Computed values

When NbPt<sub>3</sub> (Pm-3m) (+1% biaxial strain in the (001) plane) is calculated with r²SCAN, the lowest optical phonon at the zone centre (negative if imaginary) is 93.30 cm⁻¹.

We ran PET-OMat-S (machine-learned potential) on BaSrSc<sub>4</sub>In<sub>2</sub>Ga<sub>2</sub> (Amm2) and found that its lowest optical phonon at the zone centre (negative if imaginary) is 60.15 cm⁻¹.

We ran PBEsol on NbVPt₈ (Cmmm, No. 65) and found that its lowest optical phonon at the zone centre (negative if imaginary) is 62.05 cm⁻¹.

We ran HSE06 on PtCu<sub>3</sub> (C2/m) (on the lattice of PtAu3) and found that its lowest optical phonon at the zone centre (negative if imaginary) is 42.01 cm⁻¹.

We ran PBEsol on Ta2Nb2CN (P3m1) (+1% biaxial strain in the (11-20) plane) and found that its lowest optical phonon at the zone centre (negative if imaginary) is 69.93 cm⁻¹.

When Zr<sub>3</sub>NiIn<sub>2</sub> (P-3m1) is calculated with PET-OMat-S (machine-learned potential), the lowest optical phonon at the zone centre (negative if imaginary) is -114.1 cm⁻¹.

We ran PBEsol on Fr<sub>2</sub>MoOBr<sub>5</sub> (I4mm) (on the lattice of Fr2MoOCl5) and found that its lowest optical phonon at the zone centre (negative if imaginary) is 13.69 cm⁻¹.

We ran PBEsol on Ca<sub>3</sub>AlN (Pm-3m) (on the lattice of Ca3GaN) and found that its lowest optical phonon at the zone centre (negative if imaginary) is 152.3 cm⁻¹, its electron-phonon coupling constant λ is 0.285 and its electrons' mean free path at 300 K is 5.525 nm.

We ran PBEsol on L21 MnCo<sub>2</sub>Ge (at 7.5 GPa) and found that its lowest optical phonon at the zone centre (negative if imaginary) is 238.1 cm⁻¹.

When YNbO<sub>4</sub> (F-43m) is calculated with vdW-DF3-opt1, the lowest optical phonon at the zone centre (negative if imaginary) is 27.64 cm⁻¹.

When V<sub>2</sub>Rh<sub>3</sub> (Immm) (at 4 GPa) is calculated with r²SCAN, the lowest optical phonon at the zone centre (negative if imaginary) is 95.52 cm⁻¹.

We ran HSE06 on SrLi<sub>2</sub>SiTe<sub>4</sub> (I-42m) (+2.4% biaxial strain in the (001) plane) and found that its lowest optical phonon at the zone centre (negative if imaginary) is 51.25 cm⁻¹.

We ran PBEsol on Ga2AlNP2 (Imm2) (at 2 GPa) and found that its lowest optical phonon at the zone centre (negative if imaginary) is 87.14 cm⁻¹, its mean lattice thermal conductivity at 300 K is 30.92 W/(m K) and its mean lattice thermal conductivity at 300 K with a single isotope of each element is 31.66 W/(m K).

When Mg<sub>4</sub>Si<sub>3</sub>GeN<sub>8</sub> (P1) (-1.2% uniaxial strain along [010]) is calculated with PBEsol, the lowest optical phonon at the zone centre (negative if imaginary) is 189.8 cm⁻¹, the mean electronic relative permittivity is 4.565 and the long-wavelength refractive index (mean over directions) is 2.136.

When ZnGeAs<sub>2</sub> (I-42d) (on the lattice of ZnGeP2) is calculated with PBEsol, the lowest optical phonon at the zone centre (negative if imaginary) is 33.82 cm⁻¹.

We ran r²SCAN on CuGaW<sub>2</sub>O<sub>6</sub> (R3) (+0.8% biaxial strain in the (0001) plane) and found that its lowest optical phonon at the zone centre (negative if imaginary) is -248.6 cm⁻¹.

When HgMgSe<sub>2</sub> (P3m1) is calculated with PET-OMAD-S (machine-learned potential), the lowest optical phonon at the zone centre (negative if imaginary) is 17.12 cm⁻¹.

We ran PBEsol on TiRh<sub>2</sub>Ga (P4/mmm) and found that its lowest optical phonon at the zone centre (negative if imaginary) is 100.3 cm⁻¹.

We ran rVV10 on HfSn<sub>2</sub>Se<sub>6</sub> (C2/m) (on the lattice of TiSn2Se6) and found that its lowest optical phonon at the zone centre (negative if imaginary) is 26.54 cm⁻¹.

We ran MACE-MPA-0+D3(BJ) (machine-learned potential) on In<sub>3</sub>AlAs<sub>2</sub>Sb<sub>2</sub> (P3m1) (at 2 GPa) and found that its lowest optical phonon at the zone centre (negative if imaginary) is 21.25 cm⁻¹.

When Ga<sub>3</sub>BP<sub>4</sub> (P-4m2) (+2.25% biaxial strain in the (001) plane) is calculated with HSE06, the lowest optical phonon at the zone centre (negative if imaginary) is 96.68 cm⁻¹.

We ran HSE06 on CdTa<sub>3</sub>B<sub>8</sub> (P6/mmm) and found that its lowest optical phonon at the zone centre (negative if imaginary) is -60.80 cm⁻¹.

When Rb<sub>2</sub>NaTcO<sub>4</sub> (I-4) is calculated with PBEsol, the lowest optical phonon at the zone centre (negative if imaginary) is 60.42 cm⁻¹.

We ran PBEsol on LaAlPAs (Cm) and found that its lowest optical phonon at the zone centre (negative if imaginary) is 66.17 cm⁻¹.

We ran MACE-MPA-0 (machine-learned potential) on GaAlB2P4 (Pm) and found that its lowest optical phonon at the zone centre (negative if imaginary) is 66.50 cm⁻¹.

When GaF (Imma) is calculated with LDA, the lowest optical phonon at the zone centre (negative if imaginary) is 77.65 cm⁻¹.

We ran HSE06 on WRu<sub>2</sub>Zn (P4/mmm) and found that its lowest optical phonon at the zone centre (negative if imaginary) is 109.3 cm⁻¹.

When rock-salt PbSe (+1.8% shear strain between [001] and [110]) is calculated with PET-OMat-S (machine-learned potential), the lowest optical phonon at the zone centre (negative if imaginary) is 17.25 cm⁻¹.

We ran PBEsol on Ag3NbSe4 (P-43m) and found that its lowest optical phonon at the zone centre (negative if imaginary) is 43.80 cm⁻¹, its mean electronic relative permittivity is 6.114, its mean lattice thermal conductivity at 300 K is 2.786 W/(m K), its mean lattice thermal conductivity at 300 K with a single isotope of each element is 2.804 W/(m K), its long-wavelength refractive index (mean over directions) is 2.473 and its birefringence (extraordinary less ordinary index) is 0.000.

We ran r²SCAN on HfPd<sub>2</sub>Sn (Fm-3m) (on the lattice of LiPd2Sn) and found that its lowest optical phonon at the zone centre (negative if imaginary) is 133.8 cm⁻¹.

When LaCd (Cmcm) is calculated with PBEsol, the lowest optical phonon at the zone centre (negative if imaginary) is 61.27 cm⁻¹.

When infinite-layer LaNiO<sub>2</sub> (-1.6% biaxial strain in the (001) plane) is calculated with PET-OMat-S (machine-learned potential), the lowest optical phonon at the zone centre (negative if imaginary) is -76.58 cm⁻¹.